DFT-HSE06 run on rhombohedral SrLa2RuO6 in R-3 finished: magnetization M = 0.20 μ_B/atom